First-principles data

- low quartz (O2Si), C interstitial defect, charge +1, spin 1/2, about C1 symmetry, nucleus: O with 2 Si at 1.58 to 1.64 Å, 3.87 Å from the atom with the most spin: HSE06 hybrid DFT (remark: a lower, rearranged state exists) N_p↑ − N_p↓ in the atom's PAW sphere 0.021 electrons
- m-HfO2, Li replacing Hf, charge -2, spin 1/2, about C1 symmetry, nucleus: O with 3 Hf at 2.03 to 2.16 Å, 2.8 Å from the atom with the most spin: HSE06 hybrid DFT (remark: this charge is never the stable one) N_p↑ − N_p↓ in the atom's PAW sphere 0.032 electrons